Within r2SCAN, Reuss's bound at 300 K, C14 FeBe₂ [P6₃/mmc, #194] is found to have a BR (300 K, r2SCAN) of 145.4 GPa. Within r2SCAN, Reuss's bound at 300 K, In₂TiO₅ [Pnma, #62] is found to have a BR (300 K, r2SCAN) of 173.8 GPa. Ti₂SiN [P6₃/mmc, #194] was studied in r2SCAN, Reuss's bound at 300 K, where its BR (300 K, r2SCAN) equals 180.3 GPa. Within r2SCAN+rVV10, Reuss's bound at 300 K, CaNi3Ga2 [P6/mmm] is found to have a BR (300 K, r2SCAN) of 115.6 GPa. Within r2SCAN+rVV10, Reuss's bound at 300 K, Sc₅Se₇ [P-1, #2] is found to have a BR (300 K, r2SCAN) of 57.4 GPa. Within r2SCAN, Reuss's bound at 300 K, BaCaO2 [R-3m] is found to have a BR (300 K, r2SCAN) of 84.6 GPa.